Calculated properties

An O atom (bonded to 2 In, 1 Ga and 1 Zn; 3.27 Å from the defect) at an O vacancy holding one H (charge +1; as H on metal; the missing O was bonded to 1 In, 1 Ga and 1 Zn; nearest metals Zn at 1.8 Å, In at 2.0 Å, Ga at 2.5 Å, Ga at 3.3 Å and In at 3.7 Å) in non-crystalline InGaZnO4 formed by cooling at 3 kelvin per picosecond was studied in DFT-r2SCAN (remark: not checked against measurements; a learned potential made the glass; without the cell's charged background, about 0.2 eV higher per unit of positive charge; with the core hole its sign may differ), where its initial-state O 1s binding-energy shift (relative to its element's mean in the defect-free film) equals 0.29 eV and its initial-state O 1s binding-energy shift (relative to the same atom without the defect) equals 0.14 eV.

the reaction Ti(N(CH3)2)Cl2* → Ti(N(CH3)2)Cl* + Cl* on Si/Ti-terminated Ti5Si3(0001) was studied in harmonic transition-state theory on RPBE//rev-vdW-DF2 (remark: the program warned about an electronic state), where its log10 of the forward rate constant in s⁻¹ (200 °C) equals 7.0, its log10 of the forward rate constant in s⁻¹ (300 °C) equals 7.9, its log10 of the forward rate constant in s⁻¹ (400 °C) equals 8.6 and its log10 of the backward rate constant in s⁻¹ (300 °C, per site at unit coverages) equals 5.4.

S hopping between interstitial positions in zircon-type HfSiO4 (path: the lowest for long-range travel along one line, charge +2) was studied in DFT-PBEsol (remark: not checked against measurements), where its migration barrier equals 1.52 eV, its migration volume (positive if pressure raises the barrier) equals 2.5 Å³, its slope of the migration barrier with tensile biaxial strain in the (001) plane equals -177 meV/%, its slope of the migration barrier with tensile strain under uniaxial stress along [100] (minimum over orientations) equals -100 meV/% and its slope of the migration barrier with tensile strain under uniaxial stress along [100] (maximum over orientations) equals -67 meV/%.

An O atom (neighbours Zn at 1.93 Å (which has 4 O), Zn at 1.97 Å (4 O), Zn at 1.98 Å (4 O), In at 2.40 Å (5 O); 3.06 Å from the defect) at an O vacancy (charge 0; the missing O was bonded to 3 In and 1 Zn; nearest metals Zn at 1.7 Å, In at 2.0 Å, In at 2.2 Å, In at 2.8 Å and Zn at 3.0 Å) in non-crystalline In–Ga–Zn oxide with [In]:[Ga]:[Zn] = 5:1:3 (1 eV broadening, energy scale calibrated to ZnO's measured peak) was studied in LAK with a full core hole on r²SCAN geometries (remark: such values missed their lab check; a learned potential made the glass; it may ionize in a larger cell), where its onset of the O K-edge absorption (where the cross-section reaches 0.25 Mb) equals 531.48 eV, its centroid of the O K-edge absorption (over 528 to 548 eV) equals 538.41 eV, its peak energy of the O K-edge absorption (1st of 4 peaks) equals 532.8 eV, its peak energy of the O K-edge absorption (2nd of 4 peaks) equals 536.7 eV, its peak energy of the O K-edge absorption (3rd of 4 peaks) equals 539.3 eV and its peak energy of the O K-edge absorption (4th of 4 peaks) equals 545.8 eV.

a shorted capacitor of polar (Pca21) Hf0.5Zr0.5O2 (001) between O-ended RuO2(100) electrodes (8 cation planes thick, ordered alloy, rutile RuO2 strained to fit the film, abrupt single-domain model, polarization counted from cubic fluorite, with 1/2 O removed and 1/2 F added for each outermost cation at its top interface) was studied in r²SCAN+rVV10 (remark: not checked against measurements; an electrode reconstructed; sensitive to spin), where its difference between the polarities in the two interfaces' mean electron barrier (polarized up minus down) equals 0.32 eV.

Within HSE06 ΔSCF on r²SCAN+rVV10 geometries, a C atom (in C5H7O2; bonded to 3 H and C; one of 2 alike) of reacted acetylacetone (enol) (split into C5H7O2 (on Zr) and H (on O)) on hydroxylated monoclinic ZrO2(-111), with 4.5 bridging OH per nm² (coverage 0.75 per nm²) (remark: not checked against measurements; other products may be lower) is found to have a core-level C 1s binding-energy shift (relative to C bonded to 3 H and C in gaseous Hacac, a mean over 2 such atoms) of -1.18 eV.

a cluster of 6 Co atoms on a MoTe2 monolayer (lowest heaped or upright form) was studied in r²SCAN+rVV10 (remark: an atom lies within the surface), where its shortest Co-Co distance within the cluster equals 2.23 Å, its shortest distance to a surface Mo atom equals 2.41 Å, its net Bader charge on the cluster equals 0.05 e, its net Hirshfeld spin moment on the cluster equals 9.8 μB and its adhesion energy against the free cluster frozen in this shape (positive if bound) equals 4.89 eV.

The O-Zr pair (ON–ZrAl) in AlN (charge -2, atom: O with 3 Al at 1.79 to 1.98 Å, 1 Zr at 2.10 Å and 1 N at 2.30 Å, part of the defect) was studied in PBEsol ΔSCF on r²SCAN geometries (remark: such values missed their lab check), where its core-level O 1s binding-energy shift (relative to O on N's site at charge +1) equals -4.00 eV.

Within HSE06 on r²SCAN geometries, an O atom (bonded to 2 In and 2 Ga; 3.90 Å from the defect) at interstitial H (charge +1; as a hydroxyl; nearest metals Zn at 2.4 Å, Ga at 2.4 Å, In at 2.6 Å, In at 2.6 Å and In at 2.7 Å) in non-crystalline In–Ga–Zn oxide with [In]:[Ga]:[Zn] = 1:2:1 (remark: such values missed their lab check; a learned potential made the glass) is found to have a quadrupole coupling C_Q of ¹⁷O of 4.46 MHz.

Within B3LYP-D4/C-PCM with no outer waters, the aqueous species Bi(CH3N5)2(OH)2(H2O)⁺ (roughly square pyramidal, singlet, ligand bound by 2 ring N, protonated at ring N ×2; ligand, in any protonation state: 5-aminotetrazolate) is found to have a highest harmonic wavenumber of 3807 cm-1.

Within r²SCAN ΔSCF on r²SCAN+rVV10 geometries, a surface Si atom (bonded to 3 Ni and Si, and to Si of the adsorbate; 0.5 Å above the adsorbate-free surface's top heavy atom) beside intact adsorbed SiH2 on bare (010) surface of NiSi (space group Pnma, b < a and b < c) (coverage 0.89 per nm²) (remark: its lab check passed, but had no case like this; the thin slab distorts; the surface is metastable, as it has a lower form; at best metastable, as a reacted form is lower; a bond of the surface opens) is found to have a core-level Si 2p3/2 binding energy (from the Fermi level, calibrated to one measured line) of 99.13 eV, a core-level Si 2p3/2 binding-energy shift (relative to the substrate's own line) of -0.44 eV, an initial-state part of the Si 2p3/2 shift (relative to the substrate's own line) of -0.29 eV and a final-state (screening) part of the Si 2p3/2 shift (relative to the substrate's own line) of -0.15 eV.

the surface reaction CH2CCHNH* → CH2CCHN* + H* over θ-CuAl2(101) (Al/Cu termination) was studied in harmonic transition-state theory on r²SCAN+rVV10//rev-vdW-DF2 (remark: the same calculation in rev-vdW-DF2 missed its lab check on barriers), where its log10 of the forward rate constant in s⁻¹ (200 °C) equals -5.9, its log10 of the forward rate constant in s⁻¹ (300 °C) equals -2.6 and its log10 of the forward rate constant in s⁻¹ (400 °C) equals -0.2.

Within LDA on r²SCAN+rVV10 geometries, a shorted Hf0.5Zr0.5O2-based FeCAP (Pca21 phase, (111) orientation) with Ir(111) electrodes (10 cation planes thick, ordered alloy, fcc Ir strained to fit the film, abrupt single-domain model, polarization counted from cubic fluorite) (remark: not checked against measurements) is found to have an out-of-plane electric field in the film (negative if it opposes the polarization) of 0.5 MV/cm.

Sc on Hf's site in monoclinic HfO2 in P21/c (charge +1, spin 1, about C1 symmetry, nucleus: O with 3 Hf at 2.04 to 2.14 Å, 2.71 Å from the atom with the most spin) was studied in r²SCAN on HSE06 geometries (remark: a lower, rearranged state exists; in a test radical the isotropic part was over 25% off the all-electron value), where its isotropic ¹⁷O hyperfine coupling a equals -4.45 MHz and its axial ¹⁷O hyperfine coupling b (A∥ = a + 2b) equals -4.46 MHz.

Within harmonic transition-state theory on r²SCAN+rVV10//rev-vdW-DF2, RuOF4(ads) → RuF4(ads) + O(ads) on Ru(0001) at a Si precoverage of 11.8 nm⁻² (1.02 nm² cell) (remark: the same calculation in rev-vdW-DF2 missed its lab check on clean surfaces' barriers; the layer has a lower arrangement that the search missed; the surface itself rearranges; no saddle was found on the path; may be too fast, as any rise to the separated fragments isn't counted; further bonds break past the saddle) is found to have a log10 of the reaction probability per collision from the gas (300 °C) of 0.0.

The Ge-Ti pair (GeGa–TiGa) in beta-Ga2O3 (charge +1, spin 1/2, on the Ga site with 4 O at a mean 1.84 Å and the Ga site with 6 O at a mean 2.00 Å, about C1 symmetry, nucleus: Ga with 4 O at 1.83 to 1.87 Å, 3.43 Å from the atom with the most spin) was studied in DD-PBE0 on HSE06 geometries (remark: rough, as it's sensitive to the k-mesh; the isotropic part lacks core polarization), where its isotropic ⁶⁹Ga hyperfine coupling a equals 11.4 MHz and its axial ⁶⁹Ga hyperfine coupling b (A∥ = a + 2b) equals 0.66 MHz.

The band of the Si-O stretch of O bonded to La and Si (the lower in wavenumber of 2 such; one mode per cell) at the reacting site after the step La-O-H* + Hf(NMe2)4 → La-O-Hf(NMe2)3* + HNMe2 (earlier: LaCp3 binds at O-H and loses Cp as CpH, then H2O replaces the grafted group's Cp with OH, releasing CpH (twice)) on OH-terminated α-cristobalite SiO2(101) with 4.9 single Si-OH groups per nm² (1.6 nm² cell) was studied in rev-vdW-DF2 (remark: other bonds also changed, which the equation doesn't show; the product may have lower forms), where its mean length of the stretching bonds equals 1.603 Å.

Interstitial O in zinc-blende CdTe in F-43m was studied in DFT-HSE06 (remark: a lower state may be missing; a further charge may be stable; a charge may not be stable; this method missed its lab check), where its highest stable charge equals 0.00 e and its lowest stable charge equals -2 e.

A surface Zn atom (bonded to 3 O, and to N of the adsorbate; 1.1 Å below the adsorbate-free surface's top heavy atom; one of 2 alike) beside intact adsorbed Hf(NMe2)4 on hydroxylated wz-ZnO(0001) (5.6 μ-OH nm⁻²) (coverage 0.92 per nm²) was studied in HSE06 ΔSCF on r²SCAN+rVV10 geometries (remark: its lab check passed, but had no case like this; the slab has an unscreened polarization field; the slab's own field lowers the top's lines by roughly 0.2 eV against the substrate's; its calibration, in a metal, may not carry over; a bond of the surface opens), where its core-level Zn 2p3/2 binding energy (from the vacuum level of the adsorbate-free surface, calibrated to one measured line) equals 1024.17 eV.

Within DFT-r2SCAN, Ge migration by the vacancy mechanism in ZrB2 in P6/mmm (on Zr's site, paired with a vacancy of Zr) is found to have a Bader charge of Ge (in the lowest state) of 0.35 e, a magnetic moment of Ge (in the lowest state) of 0 μB, a relaxation volume (in the lowest state) of -2.2 Å³, a shortest Ge-B distance (in the lowest state) of 2.08 Å and a shortest Ge-Zr distance (in the lowest state) of 2.70 Å.

the cleavage of the Si–Si bond in the Si cluster model SiF3-SiH2SiH3 by aqueous OH⁻ (3 further explicit waters, etchant at 1 mol/L, associative path) was studied in ωB97M-V/C-PCM//B3LYP-D4 (remark: this method missed its lab check; in ωB97M-V/SMD it lies below a neighboring minimum, so is no barrier from that side), where its Gibbs energy of the second transition state relative to the separated reactants (2 H transfers, 25 °C) equals 9.8 kJ/mol.

Within ωB97M-V/SMD//B3LYP-D4 with no outer waters, [TiF(OH)4]2− in water (trigonal bipyramidal, doublet) is found to have a Wiberg bond order from Ti to F of 0.40, a lowest Wiberg bond order from Ti to hydroxide of 0.53 and a highest Wiberg bond order from Ti to hydroxide of 0.65.

the gas-phase conversion of TaBr2Cl3 to TaBrCl4 via protonolysis by HCl with release of HBr was studied in ωB97X-D3(BJ), where its reaction entropy at 298 K and 1 bar equals 2.2 J/(mol K) and its zero-point contribution to the reaction enthalpy equals -0.6 kJ/mol.

Within LAK on r²SCAN geometries, a metal with a share of the trapped electrons at an O vacancy holding one H (charge -1; with two electrons trapped on metals) in amorphous gallium-zinc oxide (2:1 Ga:Zn) (remark: such values missed their lab check; a learned potential made the glass; some sites may ionize in a larger cell; some sites include a lasting rearrangement of the glass) is found to have a size of the quadrupole coupling C_Q of ⁷¹Ga (highest of 40 sites where that is Ga) of 43.3 MHz, a scatter (1σ) of the size of the quadrupole coupling C_Q of ⁷¹Ga (over 40 sites where that is Ga) of 6.6 MHz, a size of the quadrupole coupling C_Q of ⁷¹Ga (mean over the 3 sites where it's bonded to 2 O and 1 H) of 33.7 MHz, a size of the quadrupole coupling C_Q of ⁷¹Ga (mean over the 32 sites where it's bonded to 3 O) of 25.3 MHz and a size of the quadrupole coupling C_Q of ⁷¹Ga (mean over the 3 sites where it's bonded to 3 O and 1 H) of 23.1 MHz.